First-principles data

Within LAK ΔSCF on r2SCAN geometries, the O atom (of those within 4 Å) whose 1s level changes most at interstitial H (charge -1) in non-crystalline In-Ga oxide of metal composition In:Ga = 1:1 (remark: not checked against measurements; a learned potential made the glass; some sites include a lasting rearrangement of the glass; most sites probably have a lower form) is found to have an intersite spread in the chemical shift of the O 1s photoelectron binding energy (1σ, 32 sites) of 0.39 eV.